Calculated properties

C3H6O (space group P21/c), at 1.5 GPa by HSE06+D3(BJ) → conduction-band effective mass 2.73 m0
2H-niobium diselenide (space group P6_3/mmc), +4.5% uniaxial strain along [1-100], other dimensions held by r²SCAN+D3(BJ) → density of states N(E) averaged over approximately E_F ± 0.2 eV 0.973 states/eV per atom, strain energy E_s 19.85 meV atom⁻¹, σ_uniaxial (tensile > 0) 6.155 GPa
In3TiSn2O6 (space group C2/c) by HISS → density of states N(E) averaged over approximately E_F ± 0.4 eV 0.111 states/eV per atom
CaMnF6 (space group P312) by PBEsol+U → shear modulus (VRH average) 18.28 GPa, modulus of elasticity (Hill average) 49.62 GPa, maximum atom-resolved spin moment 2.847 μ_B, structural energy difference relative to the R-3 form 6.89 meV atom⁻¹, polycrystalline Poisson's ratio ν (Hill average) 0.357, polycrystalline longitudinal sound velocity 4.971 km/s
RhNiAl (space group P3m1) by r2SCAN (remark: doubtful) → bulk modulus K 175 GPa
BaAlCuS3 (space group Cmcm) by HSE06 → computed min. direct gap 1.737 eV, median photon energy hν for optical transitions 6.880 eV
Ru2Al3 (space group I4/mmm), +1.5% uniaxial strain along [100], other dimensions held by HSE06 → density of states N(E) averaged over approximately E_F ± 0.2 eV 0.187 states/eV per atom
LiLuNiPb (space group F-43m), +1.5% biaxial strain in the (001) plane by r2SCAN → computed min. direct gap 0.874 eV
UPd2Al3 (space group P6/mmm) by r2SCAN (remark: not the ground state) → single-crystal elastic constant C13 72.94 GPa, single-crystal elastic constant C33 256.6 GPa, single-crystal elastic constant C44 74.29 GPa, maximum atom-resolved spin moment 2.458 μ_B, polycrystalline Poisson's ratio ν (Hill average) 0.249, polycrystalline longitudinal sound velocity 5.208 km/s [experiment: ordered moment 0.85 μB (hexagonal, for U)]
GeHf6C6Sn (space group R3m) by LAK → density of states N(E) averaged over approximately E_F ± 0.4 eV 0.175 states/eV per atom
Pb4N2BrI (space group R-3m) by r2SCAN → density 8.857 g/cm³, average nearest-neighbour interatomic distance 2.793 angstrom, unit cell dimension a 3.859 angstrom, c lattice constant 46.38 angstrom, average Pb-site bond length (3 nearest neighbors) 2.604 angstrom
Cr6GaP (space group Pm-3) by HSEsol → computed band gap E_g 0.0 eV
WMoP2As2 (space group Cm), +2.25% biaxial strain in the (010) plane by r2SCAN → computed band gap E_g 0.0 eV
BeAl2SiN4 (space group I-42m) by PBEsol → conduction-band effective mass 0.37 m0
ZrV5Cr2 (space group I4/mmm) by r²SCAN+rVV10 → formation energy 0.3 eV per atom
C32H26N2O4 (space group P-1) by HSE06+D3(BJ) (remark: doubtful: the cell isn't fully relaxed) → computed min. direct gap 1.500 eV, shear modulus (VRH average) 4.10 GPa, modulus of elasticity (Hill average) 11.02 GPa, polycrystalline Poisson's ratio ν (Hill average) 0.342